Simulation summary

orthorhombic BiTlSiTe4 (No. 23); DFT-r2SCAN; enthalpy of formation: -0.18 eV/atom
tetragonal Al2ZnBaSi (No. 107); DFT-r2SCAN; enthalpy of formation: -0.33 eV/atom
ThTe2S (P21/m); r2SCAN+rVV10; enthalpy of formation: -1.41 eV/atom
CuTlIn (F-43m); DFT-PBEsol; enthalpy of formation: 0.10 eV/atom
Cs2PtHgCd (Immm); DFT-r2SCAN; enthalpy of formation: -0.23 eV/atom
trigonal AlZnBa2Ge2 (No. 156); DFT-PBEsol; enthalpy of formation: -0.50 eV/atom
orthorhombic BeCaB (No. 51); r2SCAN+rVV10; enthalpy of formation: 0.08 eV/atom
tetragonal ordered Ba0.5Sr1.5Pt (No. 115); r2SCAN+rVV10; enthalpy of formation: -0.66 eV/atom
PaPt3 (P63/mmc); DFT-r2SCAN; enthalpy of formation: -1.09 eV/atom
tetragonal InPt4PdSi (No. 123); DFT-r2SCAN; enthalpy of formation: -0.64 eV/atom
antiperovskite PbNd3N (No. 221); r2SCAN+rVV10; enthalpy of formation: -1.08 eV/atom
cubic Os6Sc2C (No. 225); DFT (LDA); enthalpy of formation: -0.04 eV/atom
tetragonal VCuLi2S4 (No. 111); DFT-r2SCAN; enthalpy of formation: -1.08 eV/atom
AgZrS2 (P63/mmc); DFT-r2SCAN; enthalpy of formation: -1.18 eV/atom
cubic Bi10In12AuK4 (No. 217); r2SCAN+rVV10; enthalpy of formation: -0.17 eV/atom
SrPd2Ga (P63/mmc); DFT-r2SCAN; enthalpy of formation: -0.74 eV/atom